crystal	symmetry	case	theory	remark	result
sublimation 1/2 Hf2(C6H15NSi)2(NMe2)4(s) → HfC10H27N3Si(g) (C6H15NSi has SMILES CC[Si]([N-2])(CC)CC)	-	molecular crystal, P21/c symmetry, primitive-cell Z = 2, hypothetical structure with the Ti analogue as template	PBE0-D4//rev-vdW-DF2	the same calculation in rev-vdW-DF2 missed its lab check on differences between like compounds	static sublimation energy without vibrational contributions 338.5 kJ/mol; enthalpy of sublimation at 298 K 336.3 kJ/mol
a regular As-As bond with added NH near the interface of Al2O3 on As-terminated In0.5Ga0.5As(001)	-	1.2 Å into the In0.5Ga0.5As from interface 1, the upper As-terminated (001) face of In0.5Ga0.5As against Al2O3	HSE	one site in one model; one charge is only metastable; a lower structure may be missing; the passivant doesn't stay bonded at the defect; includes a wider rearrangement of the stack; this method missed its lab check	+2/+1 trap level above the In0.5Ga0.5As valence band edge -0.30 eV
Sb at the coincidence interface of Mo(001) with TiN(001)	-	one solute atom per 0.79 nm², matched at 8:9 surface cells, rotated by 45°, TiN strained by -0.7% and -0.7%	r²SCAN	not checked against measurements; an idealized interface, with no sites tried inside the TiN	surface segregation energy, substitutional solute in bulk Mo to the TiN fracture surface, negative if bound -0.53 eV
(100)-oriented Si slab with a 2×1 reconstruction and every dimer atom singly terminated by H	-	recoil ejection of H from the surface, kick 50° from the outward normal at a random open azimuth to the outermost H, which has 1 H-Si bond to the surface, 1.18 nm² cell at 0 K	r²SCAN+rVV10 on r²SCAN geometries	the same calculation in r2SCAN missed its lab check on differences between elements' cohesive energies	energy cost of removing a neutral hydrogen atom with all atomic positions fixed 3.52 eV
reaction Ni(EtCp)2* → Ni(cyclo[C(CHCH3)CHCHCHCH])(EtCp)* + H* on Ni/Si-terminated NiSi(111) precovered with 3.9 CH3 per nm²	-	slab area 1.54 × 10⁻¹⁴ cm² per cell	optB88-vdW//rev-vdW-DF2	the same calculation in rev-vdW-DF2 missed its lab check on clean surfaces' barriers	activation energy (Ea) relative to the adsorbed reactant state 0.95 eV; ETS(covered) − ETS(clean), both relative to the gas phase 0.51 eV
w-aluminum nitride	-	Mo_Al, charge +1, spin 1, about C3v symmetry, nucleus: N with 4 Al at 1.87 to 1.90 Å, 4.27 Å from the atom with the most spin, mean of 6 alike	DD-PBE0 on HSE06 geometries	-	¹⁴N isotropic hyperfine coupling constant 0.38 MHz; ¹⁴N anisotropic hyperfine constant b (A∥ = a + 2b) 0.10 MHz; e²Qq/h (¹⁴N) -0.07 MHz; integrated spin magnetization in the atom's Voronoi volume 0.002 electrons
CF4 on fluorinated rutile TiO2(110) (5.2 terminal F and 5.2 bridging F per nm²)	-	associative (non-dissociative) adsorption at 0.87 nm⁻²	r²SCAN+rVV10	the surface is metastable, as it has a lower form	Q_Bader(adsorbate), net 0.00 e; vacuum level shift upon adsorption -0.05 eV
an extra La atom in amorphous GeO2	-	charge +3, Fermi level at mid-gap, mean over cells' lowest sites	HSE06 on r²SCAN geometries	not checked against measurements; a learned potential made the glass	insertion energy relative to an isolated La atom -9.92 eV
bare WC(0001), ending in W	-	ordered monolayer of the thiol C6H6S (R-SH → RS* + ½ H2, R = phenyl), 4.55 molecules/nm², 2 per cell	BEEF-vdW on rev-vdW-DF2 geometries	not checked against measurements	reaction energy per molecule relative to the uncoated surface and gas-phase molecules (negative = favorable) -2.30 eV; bare-substrate work function 5.11 eV
a-In–Ga–Zn–O with cation ratio In:Ga:Zn = 1:3:6	-	O atom (bonded to 1 In and 3 Zn; 2.82 Å from the defect) at an O vacancy holding one H (charge +1; as H on metal; the missing O was bonded to 1 Ga and 3 Zn; nearest metals Zn at 1.6 Å, Ga at 2.3 Å, Zn at 2.5 Å, Ga at 3.0 Å and Zn at 3.2 Å)	HSE06 on r²SCAN geometries	such values missed their lab check; a learned potential made the glass	¹⁷O quadrupole coupling constant (C_Q) -2.62 MHz
RuTi	Pm-3m	C trapped at a vacancy of Ru, C next to 1 Ru and 4 Ti, including the vacancy's formation, C taken from diamond, removed Ru referred to the pure element	PBEsol on rescaled r²SCAN geometries	not checked against measurements	solution energy without ZPE correction 3.15 eV
β-Ga2O3 (C2/m) with Ta on 2.5% of the Ga sites (9.5×10²⁰ cm⁻³)	-	periodic array of neutral dopants, site beside 6 O, at the undoped r2SCAN lattice, site symmetry m, no spin-orbit coupling	TASK on r²SCAN geometries	the same calculation in HSE06 missed its lab check	theoretical dopant-induced band-gap change ΔEg between host-derived band edges 0.054 eV
polar orthorhombic (Pca21) ZrO2 with Sc on 12.5% of the cation sites and compensating vacancies on 3.12% of the O sites	-	(001) film at -2% biaxial strain, one quasi-random Zr28Sc4O62 cell, single domain, axis 1 the long one and 3 along the polarization as counted from fluorite	r²SCAN	not checked against measurements; the polar phase is strongly distorted	stiffness coefficient C11 340 GPa; stiffness coefficient C22 415 GPa; stiffness coefficient C33 418 GPa; stiffness coefficient C23 159 GPa; stiffness coefficient C13 91 GPa; stiffness coefficient C12 185 GPa
the reaction Si3H8* → SiH3SiH2* + SiH3* on Si-terminated IrSi(011) (axes b < a < c) precovered with 5.1 F per nm²	-	1.57 nm² cell	RPBE//rev-vdW-DF2	not checked against measurements; an adsorbed state may be short-lived; it may split as it lands; a bond is so stretched that an adsorbate may be little more than its pieces	reaction energy with each species adsorbed separately -2.12 eV
ZrC (zirconium carbide)	Fm-3m	Sc diffusing by the vacancy mechanism, replacing zirconium, with a zirconium-site vacancy as its partner	r²SCAN	-	net Bader charge of the Sc atom in the transition state 1.74 e; local magnetic moment on Sc in the transition state 0 Bohr magnetons; relaxation volume at the saddle point 6.5 Å^3; closest Sc-C contact in the saddle-point configuration 2.34 angstrom
HfZrO4	Pc	Rh on Hf's site, net spin 1 μB at charge -2 and 0 μB at charge -3, in a metastable form at charge -2	r²SCAN + one-dimensional multiphonon theory with HSE06 coupling	depends on where the coupling is taken; such values missed their lab check badly, and real capture can be far faster	electron-capture cross section of the -2 charge state at 300 K, direct multiphonon process 1.1e-18 cm²
monoclinic ZrO2	P21/c	Ir on Zr's site, charge -2, spin 1/2, about C1 symmetry, nucleus: O with 1 Ir at 1.99 Å and 3 Zr at 2.12 to 2.28 Å, 1.99 Å from the atom with the most spin	r²SCAN on HSE06 geometries	this charge is never the stable one	¹⁷O quadrupolar coupling constant CQ -2.50 MHz; integrated spin magnetization in the atom's Voronoi volume 0.067 electrons
baddeleyite-type hafnium oxide	-	W_Hf–Y_Hf pair, most stable geometry for each charge state	DD-r²SCAN	not checked against measurements	relaxation volume at charge -1, Fermi level at the top of the valence band 5.7 Å^3; defect relaxation volume in charge state -1 at EF = E_CBM 4.4 Å^3
gaseous Mg(NH2)(NHtBu)	-	name: amido(tert-butylamido)magnesium	binary-encounter-Bethe (BEB) theory on Hartree-Fock orbitals with an ωB97M-V threshold	not checked against measurements	peak position of the electron-impact ionization cross section 72 eV
reaction N2H4* → 2 NH2* on Ru(0001) precovered with 1.9 (MeCp) per nm²	-	slab area 1.59 × 10⁻¹⁴ cm² per cell	optB88-vdW//rev-vdW-DF2	not checked against measurements	reaction energy with each species adsorbed separately -1.87 eV
hydroxylated h-La2O3(0001) with 10.0 OH nm⁻²	-	C atom (in C9H24HfN3; bonded to 2 H, N and C; one of 3 alike) of the adsorbed product of the step O-H* + Hf(NEtMe)4 → O-Hf(NEtMe)3* + HNEtMe, surface coverage 0.83 nm⁻²	HSE06 ΔSCF on r²SCAN+rVV10 geometries	its lab check passed, but had no case like this; one of several forms of this termination; the surface is metastable, as it has a lower form; the product may have lower forms; a little less sure, as it converged slowly	C 1s core-level binding energy (CLBE, from the surface's pre-adsorption vacuum level, aligned to one measured peak) 289.45 eV
MFM capacitor at 0 V (ferroelectric: Pca21 ZrO2 (001), both electrodes: Co-terminated CoSi2 (001))	-	tFE = 8 cation layers, CoSi2 (fluorite type) strained to match the FE, single domain, abrupt electrode/FE interfaces, P = 0 for cubic fluorite	PBEsol in Quantum ESPRESSO on r²SCAN+rVV10 geometries	not checked against measurements	out-of-plane electric field E_film (negative if opposed to the polarization P) 8.2 MV/cm
hydroxylated wurtzite ZnO(0001) surface with 5.6 OH per nm² in bridge sites	-	surface O atom (bonded to H and Zn, and to Zn of the adsorbate; donating an H bond to O; 0.7 Å above the adsorbate-free surface's top heavy atom) beside the adsorbed product of the step O-ZnMe* + H2O → O-Zn(OH)* + CH4 (earlier: ZnMe2 binds at O-H and loses Me as CH4), surface coverage 0.92 nm⁻²	r²SCAN on r²SCAN+rVV10 geometries	the slab has an unscreened polarization field; the product may have lower forms	ground-state Bader charge of O -1.32 e; QTAIM charge of O in the presence of the core hole, including the hole's charge -0.84 e
a single Al adatom at a B step (with a triangular microfacet), with Ti in every second site of its edge, of Al(111)	-	-	GGA-PBEsol	the added element's arrangement is assumed	distance to the nearest Al atom at the step's foot 2.68 angstrom; Bader charge at the foot of the step -0.15 e; absolute Hirshfeld spin magnetic moment at the base of the step 0.00 Bohr magnetons